Computed values

Rb2PtCl2F4 (I4/mmm) was studied in r2SCAN, where its electron effective mass m* equals 0.84 mₑ.
Within r2SCAN+rVV10, C₁₀H₆Cl₃NO₂S (P1̄) is found to have an electron effective mass m* of 9.20 mₑ.
Ga₃HfCl₇ (Cm) was studied in r2SCAN+rVV10, where its electron effective mass m* equals 2.40 mₑ.
Within r2SCAN+rVV10, C₂₆H₂₈N₆O₄S₂ (P1̄) is found to have an electron effective mass m* of 11.00 mₑ.
Ba6Bi3P (P21/c) was studied in r2SCAN+rVV10, where its electron effective mass m* equals 0.21 mₑ.
Within r2SCAN, Ce₂O₂S (P3̄m1) is found to have an electron effective mass m* of 2.40 mₑ.
Within r2SCAN+rVV10, NaSn(C₂O₄)F·H₂O (P1̄) is found to have an electron effective mass m* of 5.40 mₑ.
CsBi₃Se₅ (Pnma) was studied in r2SCAN+rVV10, where its electron effective mass m* equals 0.25 mₑ.
NaTbSeS (R3m) was studied in r2SCAN, where its electron effective mass m* equals 0.53 mₑ.
defect antifluorite Li₆CoO₄ was studied in r2SCAN+U, where its electron effective mass m* equals 3.40 mₑ.
Cs2BaV2O7 (R-3m) was studied in r2SCAN, where its electron effective mass m* equals 3.40 mₑ.
CaZnF₄ (Cmc2₁) was studied in r2SCAN, where its electron effective mass m* equals 0.59 mₑ.
Ho₅ErN₆ (C2/m) was studied in r2SCAN, where its electron effective mass m* equals 0.19 mₑ.
CsNaAl₂Cl₈ (R3̄) was studied in r2SCAN+rVV10, where its electron effective mass m* equals 0.44 mₑ.
Within r2SCAN+rVV10, TaO₂At (Cmcm) is found to have an electron effective mass m* of 0.49 mₑ.
Within r2SCAN, SrSc2O4 (Cmcm) is found to have an electron effective mass m* of 0.80 mₑ.
Within r2SCAN, Eu₂AlH₇ (C2/c) is found to have an electron effective mass m* of 1.20 mₑ.
TlLaSe₂ (P6₃/mmc) was studied in r2SCAN+rVV10, where its electron effective mass m* equals 1.20 mₑ.
Within r2SCAN+rVV10, AlTeBr (C2/m) is found to have an electron effective mass m* of 0.36 mₑ.
Rb2HgAuCl6 (C2/m) was studied in r2SCAN+rVV10, where its electron effective mass m* equals 2.50 mₑ.
Within r2SCAN, Os₂Ge₃ (Pbcn) is found to have an electron effective mass m* of 0.47 mₑ.
Li₂TlYBr₆ (R3) was studied in r2SCAN+rVV10, where its electron effective mass m* equals 6.20 mₑ.
Within r2SCAN+rVV10, C₁₆H₁₀F₄O₂S₂ (C2/c) is found to have an electron effective mass m* of 10.00 mₑ.
Ca₂SnS₃ (P3̄m1) was studied in r2SCAN, where its electron effective mass m* equals 0.45 mₑ.